First-principles data

Ca5In [C2/m] was studied in r²SCAN+SOC, where its formation energy equals -0.18 eV per atom. IrPtGe2Si2 [R-3m] was studied in r2SCAN meta-GGA, where its formation energy equals -0.36 eV per atom. Sn2BiSbTe5 [Cmc21] was studied in DFT-LDA (remark: doubtful: it includes the strain energy of another functional's geometry), where its formation energy equals -0.05 eV per atom. ZrTi3Si3Ge [Pm] was studied in vdW-DF-cx, where its formation energy equals -0.80 eV per atom.